{"compound": "interstitial O in amorphous In-Ga-Zn oxide (In:Ga:Zn = 1:2:1)", "system": "at a site where it rests at charge 0 as a peroxide ion, with O bonded to Ga at 1.91 Å, Zn at 1.94 Å, and O bonded to Ga at 1.87 Å, Fermi level at the conduction band minimum, against ½O2", "method": "HSE06 (relaxed in HSE06)", "remark": "a learned potential made the glass; not checked against measurements, and a related check on crystals missed; one site in one model; includes a lasting rearrangement of the glass", "defect formation energy, q = -2 [eV]": -1.49}
{"compound": "adsorbed C₂H₅ on Si–Ti-terminated C54-TiSi₂(131) (lattice constants ordered a < b < c)", "method": "optB88-vdW//rev-vdW-DF2", "remark": "the same calculation in rev-vdW-DF2 missed its lab check", "E_f (vs. CH₄(g), H₂(g)) [eV]": 0.61}
{"compound": "interstitial O near the interface of amorphous Al2O3 on amorphous InGaZn4O7", "system": "6.4 Å into the amorphous InGaZn4O7 from interface 2, bonded to 3 In at charge 0, bonded to 3 In at charge -2, Fermi level at the VBM of amorphous InGaZn4O7, against O2 molecules", "method": "r2SCAN", "remark": "one site in one model; the defect moves or rebonds away from this site; not checked against measurements", "formation energy (q = 0) [eV]": 0.72}
{"compound": "atomic H adsorbed on Al/Rh-terminated RhAl(110) precovered with 6.9 Cl per nm²", "system": "1.01 nm² cell", "method": "RPBE//rev-vdW-DF2", "remark": "the same calculation in rev-vdW-DF2 missed its lab check on clean surfaces", "formation energy relative to H₂(g) [eV]": -0.18, "change in E_ads with respect to the pristine surface (positive = less strongly bound) [eV]": 0.18}